Computed values

We ran LDA on a (11-20)-oriented InGa4AsSb4 surface in No. 160 (t_film = 6.5 Å) and found that its ionization energy is 4.86 eV. When a (001)-oriented CsTeSe3 surface in No. 14 (t_film = 13.1 Å) is calculated with v2-sregTM, the ionization energy is 3.94 eV. We ran r2SCAN on a (110)-oriented pyrite-type PbO2 surface (t_film = 5.7 Å) and found that its ionization energy is 6.86 eV. When a (11-20)-oriented RbCrF6 surface in No. 148 (t_film = 3.8 Å) is calculated with rMS-RPBEl, the ionization energy is 7.55 eV.